Calculated properties

With HISS, we obtain for an H at an O vacancy site in amorphous In Sn oxide with In and Sn in the atomic ratio 1:1 (remark: a learned potential made the glass; not checked against measurements; leaves out levels buried in the valence band; some of its traps are shallow in r2SCAN, and may ionise in a larger cell) a standard deviation over sites of the filled Kohn-Sham defect level (charge -1) of 0.34 eV.